{"compound": "ordered MoS0.5Se1.5", "system": "nanosheet, uniaxial Δa/a0 = +3.2%, with a the shortest lattice vector", "method": "r²SCAN", "remark": "doubtful", "ionization potential [eV]": 5.5}
{"compound": "germanium monosulfide", "system": "nanosheet", "method": "HSE06@PBE", "ionization potential [eV]": 5.4}
{"compound": "platinum ditelluride", "system": "nanosheet", "method": "r²SCAN", "ionization potential [eV]": 4.9}
{"compound": "In6Se5S", "system": "sheet, -1% uniaxial strain along a shortest lattice vector", "method": "PBE+D3(BJ)", "remark": "doubtful", "ionization potential [eV]": 5.8}
{"compound": "GeSb2Se4", "system": "nanosheet, -2% in-plane uniaxial strain perpendicular to the shortest lattice vector", "method": "rev-vdW-DF2", "remark": "doubtful", "ionization potential [eV]": 5.0}
{"compound": "In5GaTe6", "system": "sheet", "method": "HSE06@PBE", "ionization potential [eV]": 5.8}
{"compound": "Ge2S3Se", "system": "sheet", "method": "PBEsol", "remark": "doubtful", "ionization potential [eV]": 5.8}
{"compound": "molybdenum ditelluride", "system": "nanosheet", "method": "RPBE", "ionization potential [eV]": 4.8}